First-principles data

- O1 Sn1 in Pmn2$_{1}$: SevenNet-l3i5 (machine-learned potential) (remark: doubtful: it includes the strain energy of another functional's geometry) formation energy from the elements -1.19 eV/atom [experiment: O1 Sn1 (P4/nmm): formation enthalpy = -280.7 kJ/mol (298 K)]
- V3 Zn1 in Pmm2: SevenNet-l3i5 (machine-learned potential) (remark: doubtful: it relaxed to a cell whose proportions differ from the given one's by over 8%) formation energy from the elements 0.08 eV/atom
- Al2 Ga4 In1 N8 Y1 in Pm, -1.2% [100] uniaxial strain: GLLB-SC electron band mass 0.22 m_e
- Al1 B5 N6 in Amm2, P = 4 GPa: PBE0@PBE calculated bandgap energy 5.38 eV